Calculated properties

formula; symmetry; case; method; remark; change in the rigid work of separation per B atom (from the pure crystal's) [eV]; peak traction (in rigid separation, estimated at r2SCAN's peak opening) [GPa]; relative change in the peak traction (from the pure crystal's, estimated at r2SCAN's peak opening) [%]
hexagonal TaN; P-6m2; decohesion at a (10-10) layer of boron atoms substituting for nitrogen, WC structure type, 2.95 B/nm² = 1 per 4 primitive 2D cells, no net cell charge, interplanar spacing at the cut 1.70 Å, terminations N and Ta on the two faces; r2SCAN+rVV10 on r2SCAN geometries; "not checked against measurements; r2SCAN probably overstates the clean faces' magnetism; the guest affects this cut only indirectly"; -1.66; 54.1; -16.8